Compound	Space group	Case	Method	Remark	Result
LaC6	P63/mmc, #194	-	DFT-PBEsol	doubtful	formation energy per atom -0.2 eV/atom
ordered Hf0.5Ti0.5VO4	Imm2, #44	biaxially strained by +0.8% in the (001) plane	LAK	-	computed bandgap energy 0.0 eV
AuAlSb4O12	P2/m, #10	biaxially strained by -1.6% in the (010) plane	PET-MAD-S 1.6 (machine-learned potential)	-	elastic strain energy 3.674 meV/atom; average in-plane normal stress (+ tensile, − compressive) -3.059 GPa
ordered SnS1.5Se0.5	-	sheet	HSE06@PBE	-	computed smallest valence-to-conduction band gap at the same k-point 1.960 eV